Simulation summary

r2SCAN-D4//ωB97X-D3(BJ) predicts that the gas-phase dissociative ionization e⁻ + SeMe(OtBu) → SeMe + OtBu⁺ (rearranged) + 2 e⁻ (remark: not checked against measurements) has a thermochemical threshold Eth(0 K) of 8.07 eV.

GGA-PBEsol gives Ni3Al (Pm-3m, cubic) (Cu3Au-type (L1_2), tensile loading in the [100] direction, zero transverse and shear stresses) (remark: past the first instability in PBEsol) a transverse strain along [010] at 27.5% tensile strain of -5.6 %, a transverse strain along [010] at 30% tensile strain of -5.7 %, a transverse strain along [010] at 32.5% tensile strain of -5.9 %, a transverse strain along [010] at 35% tensile strain of -6.1 %, a transverse strain along [010] at 37.5% tensile strain of -6.3 % and a transverse strain along [010] at 40% tensile strain of -6.4 %.